When ZB GaN containing 33.3% calcium and 16.7% tantalum (cation basis) (cell and ions relaxed to zero stress, single Ga24Ca16Ta8N48 SQS cell) is calculated with GGA-PBEsol (remark: the same calculation in HSE06 missed its lab check), the calculated band gap Eg (counting any defect levels) is 0.8 eV.
When the aqueous oxidation of the Ge-H bond of Ge(GeH3)2(SiH3)-H (a cluster model of SiGe) by HO2⁻ (3 further explicit waters, etchant at 1 mol/L, one-step oxidation) is calculated with B3LYP-D4/C-PCM (remark: this method missed its lab check; B3LYP-D4 and ωB97M-V disagree, so the saddle may be misplaced; ωB97M-V's barriers for Ge and SiGe are far above those from measured etch rates), the rise in G at 25 °C evaluated between the same two points as the ωB97M-V barrier is 96.0 kJ/mol.
We ran r²SCAN on an O atom (bonded to 3 In and 1 Ga; to 2 In and 1 Ga without the defect; 2.97 Å from the defect) at interstitial H (charge -1; as H on metal; nearest metals Ga at 1.6 Å, In at 2.1 Å, In at 2.7 Å, Zn at 3.3 Å and In at 3.4 Å) in non-crystalline InGaZnO4 (remark: not checked against measurements; a learned potential made the glass; usually not the lowest form at this charge; without the cell's charged background, about 0.2 eV higher per unit of positive charge; with the core hole its sign may differ) and found that its O 1s binding energy shift without final-state effects, relative to the O average in the defect-free film is -0.02 eV and its initial-state O 1s core-level shift (CLS) from the same atom's binding energy in the pristine structure is 0.40 eV.
When the reaction PH* → P* + H* (decomposition of an adsorbed fragment; the group's H moves to a surface Si atom that is bonded to its site) bridging neighbouring atoms of two dimers in one row (Si and Si) on otherwise clean Si(001)-2×1 (2.36 nm² cell) is calculated with rev-vdW-DF2//r²SCAN+rVV10 (remark: not checked against measurements; the surface rearranged as it relaxed), the reaction energy to the product at the most stable site found is -0.93 eV.
We ran B3LYP-D4/C-PCM with 12 explicit outer waters on aqueous [Sn(C2O4)(OH)2(H2O)2] (octahedral, singlet, ligand bound by 2 carboxyl O; ligand, in any protonation state: oxalate) and found that its average distance from tin to the coordinated carboxyl oxygen is 2.127 Å, its d_avg(Sn–OH) is 2.015 Å, its d_avg(Sn–OH₂) is 2.135 Å, its number of H-bonds donated to outer-shell waters is 5 and its number of hydrogen bonds donated to the solute by outer-shell water molecules is 6.
When Hf(OEt)4 adsorbed on TiN(111), with a full layer of O in the places of the next N, and H on one O in three (coverage 0.62 per nm², intact) is calculated with r²SCAN+rVV10 (remark: an idealized termination; at best metastable, as a reacted form is lower in r2SCAN+rVV10), the shortest bond length between an Hf atom of the adsorbate and an O atom of the surface is 2.17 Å, the shortest hydrogen bond donated by surface O-H groups, H···O distance is 1.42 Å, the largest Hf-O bond length change upon adsorption is 0.096 Å and the largest C-O bond length change upon adsorption is 0.028 Å.
We ran B2GP-PLYP-D3(BJ)//ωB97X-D3(BJ) on the gas-phase dissociative electron attachment e⁻ + AlH2(vinyl) → AlH(vinyl) + H⁻ (remark: not checked against measurements) and found that its thermochemical threshold at 0 K is 3.04 eV.
We ran r²SCAN on an O atom (bonded to 2 In and 2 Zn; 2.74 Å from the defect) at interstitial H (charge -1; as a hydroxyl; nearest metals In at 2.3 Å, In at 2.5 Å, Zn at 2.5 Å, In at 2.6 Å and In at 2.8 Å) in In-Ga-Zn oxide (amorphous, 4:2:3 metal atomic ratio) (remark: not checked against measurements; a learned potential made the glass; metals trap two of the electrons, and in HSE06 such forms are almost never as stable as charge +1; without the cell's charged background, about 0.2 eV higher per unit of positive charge; with the core hole its sign may differ) and found that its O 1s binding energy shift without final-state effects, relative to the O average in the defect-free film is -0.30 eV and its initial-state O 1s core-level shift (CLS) from the same atom's binding energy in the pristine structure is 0.22 eV.
We ran rev-vdW-DF2 on an ordered monolayer of the phosphonic acid C6H7O3P (R-PO(OH)2 → RPO3H* + ½ H2, R = phenyl) on pristine Mo(110) (packing density 4.09 molecules/nm², 2 per supercell) and found that its average number of molecule–surface bonds is 3 per molecule and its mean d(O_mol–Mo_surf) is 2.27 Å.
When the hydrogen–barium neutral-atom pair in isolation (lowest electronic state found, classical scattering, repulsive part of the potential, vs. center-of-mass energy) is calculated with scalar-relativistic r²SCAN (remark: not checked against measurements), the momentum-transport cross section for collisions at 100 eV is 1.40 Å², the momentum-transport cross section for collisions at 300 eV is 0.628 Å², the momentum-transport cross section for collisions at 1000 eV is 0.224 Å² and the momentum-transport cross section for collisions at 3000 eV is 0.0728 Å².
When SiN(C(CH3)(NCH(CH3)2))(CH(CH3)2) on the Ni/Si-terminated NiSi(111) surface is calculated with rev-vdW-DF2 (remark: this method missed its lab check), the reaction energy of formation from gaseous CH4, NH3, SiH4 and H2 is 4.16 eV.
When the C interstitial in m-HfO2 (charge +1, spin 1/2, about C1 symmetry, nucleus: C with 2 O at 1.41 to 1.42 Å and 2 Hf at 2.32 to 2.39 Å, part of the defect and with the most spin) is calculated with DD-PBE0 on HSE06 geometries, the ¹³C Fermi contact term a is 119 MHz, the dipolar ¹³C hyperfine coupling constant T (A∥ = a_iso + 2T) is 66.9 MHz and the N↑ − N↓ in the atom's Voronoi cell is 0.608 electrons.
We ran GGA-PBEsol on the Σ65 (11 3 0)[001] symmetric tilt grain boundary in bcc W (remark: the same calculation in r2SCAN missed its lab check) and found that its γGB is 2.625 J m-2.
We ran r²SCAN-D4//ωB97X-D3(BJ) on gaseous NbO2F (name: fluorodioxoniobium) (remark: not checked against measurements) and found that its IP_vert is 10.85 eV, its adiabatic ionization energy is 10.53 eV, its vertical first electron affinity is 2.11 eV, its AEA is 2.28 eV and its vertical photodetachment energy of the anion is 2.38 eV.
When nitrogen incorporated in place of oxygen in an amorphous oxide of In, Ga and Zn in the atomic ratio 3:1:1 (oxygen position formerly bound to one zinc (1.92 Å) and two indium atoms (2.06, 2.08 Å)) is calculated with r²SCAN (remark: a learned potential made the glass; not checked against measurements, and a related check on crystals missed; one site in one model), the (1+/1-) CTL above the VBM is 0.56 eV.
We ran HSE06//r²SCAN+rVV10 on the removal of one surface atom as ZrCl4(g) on initially clean monoclinic ZrO2(-111) with 1.5 O per nm² each replaced by 2 Cl (cell area 1.33 nm²) (remark: not checked against measurements; an upper bound) and found that its E_removal (easiest site found, any ligands from the surface) is 7.08 eV.
When a C atom (in a molecule with no bond to the surface; bonded to O and Co; one of 6 alike) of intact adsorbed dicobalt hexacarbonyl tert-butylacetylene on SiO2 (amorphous, 4.1 surface OH per nm²) (adsorption density 0.69 nm⁻²) is calculated with r²SCAN on r²SCAN+rVV10 geometries (remark: one small patch, and a learned potential made the glass; the surface is metastable, as it has a lower form; less sure, as electrons probably drifted into a level that the hole pulls down), the Bader charge on C in the core-hole state, including the charge of the hole is 0.44 e and the adsorbate Bader electron gain in the core-hole state (overstates charge transfer) is 0.05.
We ran GGA-PBEsol on TiO2:Si (rutile, 1 Si_Ti in 8 f.u.) ((110) layer locked in plane to the RuO2 lattice, P1 space group, parent rutile cell with b ≥ a) (remark: the same calculation in PBEsol on the r2SCAN+rVV10 structure missed its lab check; for one orientation of the dopants) and found that its ion-clamped dielectric constant in the a direction is 6.88, its b-axis optical permittivity is 6.89 and its high-frequency relative permittivity parallel to the c axis is 7.73.
When gaseous GaMe(OH) (name: hydroxo(methyl)gallium) is calculated with binary-encounter-Bethe (BEB) theory on Hartree-Fock orbitals with an ωB97M-V threshold (remark: not checked against measurements), the total electron-impact ionization cross section at 8 eV is 0.0323 Å², the total electron-impact ionization cross section at 10 eV is 0.302 Å², the total electron-impact ionization cross section at 12 eV is 0.577 Å², the total electron-impact ionization cross section at 15 eV is 1.23 Å², the total electron-impact ionization cross section at 20 eV is 2.91 Å² and the total electron-impact ionization cross section at 30 eV is 5.24 Å².
We ran PBE0-D3(BJ)//ωB97X-D3(BJ) on the gas-phase ion-pair formation e⁻ + MoO2Cl(NH2) → MoO2Cl⁻ + NH2⁺ + e⁻ (remark: not checked against measurements; a ground state's spin is unsure) and found that its thermochemical threshold at 0 K is 12.51 eV.
When silicon-doped Pca2_1 ZrO2 (6.25% of cation sites) with the dopants filling neighbouring cation planes perpendicular to the polar c axis successively (Zr30Si2O64 cell at zero stress, coherent polarization reversal along the Pbcm pathway, O ions moving across the cation planes) is calculated with r²SCAN+rVV10, the mean anion–cation relative displacement is 0.761 Å and the effective charge of an anion over its travel is -2.03 e.
When carbon at a Σ5 coincidence-site-lattice symmetric tilt boundary in fcc Cu, (210) plane and [001] tilt axis (solute in interstitial positions, 1.17 per nm² of boundary area) is calculated with r²SCAN, the nearest-neighbour C–Cu spacing (minimum) is 2.05 Å, the Bader charge of the C solute is -0.99 e and the Δδn (normal expansion, relative to clean GB) is 0.04 Å.
We ran GGA-PBEsol on AlN with 8.33% cation-site Sc doping in the layered-hexagonal (h-BN-type) phase, layers held planar (pinned to the wurtzite polymorph's (0001) surface mesh, biaxial in-plane strain of +3%, cation disorder from a single Al44Sc4N48 SQS) (remark: the same calculation in HSE06 missed its lab check) and found that its calculated band gap Eg (counting any defect levels) is 2.6 eV.
When the initial uptake of Hf(NO3)4 with no inhibitor on clean Cu(111) vs. hydroxylated m-ZrO2(-111) with 4.5 bridging OH/nm² (precursor pressure at the surface 10 Pa) is calculated with transition-state theory on rev-vdW-DF2//r²SCAN+rVV10 (no better than guessing on published processes) (remark: this method missed its lab check on sticking probabilities; first steps on ideal surfaces, not a film's selectivity; this approach missed its lab check on selectivity; uptake on Cu(111) may be too high; uptake on ZrO2 may be too high), the log10 uptake rate on Cu(111) minus log10 uptake rate on ZrO2 at 150 °C is 0.0, the log10 uptake rate on Cu(111) minus log10 uptake rate on ZrO2 at 250 °C is 0.0 and the log10 uptake rate on Cu(111) minus log10 uptake rate on ZrO2 at 350 °C is 0.0.
When the gas-phase reaction AlF2 → AlF + F is calculated with CCSD(T)//PBE0-D3(BJ) (remark: not checked against measurements), the BDE_298 is 439.1 kJ/mol.
When C on O's site next to F on O's site in bixbyite In2O3 in Ia-3 (charge -1) is calculated with r²SCAN (remark: such values missed their lab check, which had only other elements), the defect-induced change in the 3d binding energy of one indium atom 1.7 Å from the center of the defect (initial-state model, relative to the perfect crystal) is -0.52 eV, the defect-induced change in the 3d binding energy of one indium atom 1.9 Å from the center of the defect (initial-state model, relative to the perfect crystal) is -0.57 eV, the initial-state In 3d ΔBE referenced to the defect-free host (1 atom, distance to defect center 3.1 Å, algebraic minimum over 2 nonequivalent sites at that distance) is -0.66 eV, the In 3d BE shift vs. defect-free bulk in the initial-state approximation (single atom 3.1 Å from the defect centre, higher-valued of 2 environments at this distance) is -0.02 eV, the initial-state In 3d ΔBE referenced to the defect-free host (1 atom, distance to defect center 3.2 Å, algebraic minimum over 2 nonequivalent sites at that distance) is -0.69 eV and the In 3d BE shift vs. defect-free bulk in the initial-state approximation (single atom 3.2 Å from the defect centre, higher-valued of 2 environments at this distance) is 0.03 eV.
When bis(cyclopentadienyl)ruthenium adsorbed on a full inhibitor layer of acetic acid (bound by AcOH + NH2* → C2H3O2* + NH3; 4.3 per nm²) on a-Si3N4 slab terminated by NH2 (4.3 nm⁻²) and NH (4.3 nm⁻²) (supercell area of 1.16 nm²) is calculated with transition-state theory on optB88-vdW//r²SCAN+rVV10 (remark: not checked against measurements; one patch of a glass that a learned potential made; the slab has a lower form; with estimated vibrations), the activation energy for molecular desorption from the Arrhenius equation at 250 °C is 0.83 eV, the base-10 logarithm of the rate constant for desorption of the intact molecule in s⁻¹ at 150 °C is 6.4, the base-10 logarithm of the rate constant for desorption of the intact molecule in s⁻¹ at 250 °C is 8.3 and the base-10 logarithm of the rate constant for desorption of the intact molecule in s⁻¹ at 350 °C is 9.6.
We ran HSE06 on r²SCAN geometries on slip by 1/2[1-10] on the (111) plane in SiC in No. 216 (shuffle set, free-electron concentration of 10×10²⁰ cm⁻³) (remark: not checked against measurements) and found that its unstable stacking fault energy γ_usf with relaxation only normal to the slip plane is 4154 mJ/m².
When isolated zirconium adatom on an unsupported 2H-WS2 monolayer is calculated with HSE (remark: the same atoms are lower as another defect; such sites, shapes and spins missed their lab check), the net spin magnetic moment (q = +2) is 2 Bohr magnetons, the d_min(Zr–S) in charge state +2 is 2.50 Å, the vertical height of Zr above the outermost atomic layer of the monolayer, charge state +2 is 1.66 Å, the Bader charge of Zr for the defect in charge state +2 is 1.50 e, the net spin magnetic moment (q = +1) is 3 Bohr magnetons and the d_min(Zr–S) in charge state +1 is 2.54 Å.
We ran GGA-PBEsol on the tetragonal (P42/nmc) phase of HfO2 doped with Eu on 12.5% of cation sites, with 3.12% of the O sites vacant for charge compensation (cell and ions relaxed to zero stress, single Hf28Eu4O62 SQS cell) (remark: not checked against measurements; the tetragonal cell is distorted, and is tetragonal only on average) and found that its average high-frequency dielectric constant ε∞ is 5.05.
When the copper–gallium neutral-atom pair in isolation (lowest-energy electronic solution found, vs. two non-interacting atoms) is calculated with scalar-relativistic PBE0 (remark: not checked against measurements), the interatomic potential energy U(r) at r = 1.2 Å is 35.93 eV, the interatomic potential energy U(r) at r = 1.3 Å is 21.98 eV, the interatomic potential energy U(r) at r = 1.4 Å is 13.35 eV, the interatomic potential energy U(r) at r = 1.5 Å is 7.694 eV, the interatomic potential energy U(r) at r = 1.6 Å is 4.056 eV and the interatomic potential energy U(r) at r = 1.8 Å is 0.179 eV.
When a surface O atom (bonded to H and Ti; accepting an H bond from O, donating an H bond to O; 0.1 Å below the surface's top heavy atom; O-Ti 1.84 Å; one of 3 alike) of hydroxylated anatase TiO2(001), with 4.7 terminal OH per nm² is calculated with HSE06 ΔSCF on r²SCAN+rVV10 geometries (remark: the real surface's full reconstruction is left out), the vacuum-referenced O 1s core-level binding energy calibrated against one experimental peak is 537.01 eV and the O 1s binding energy shift relative to the substrate peak is 1.26 eV.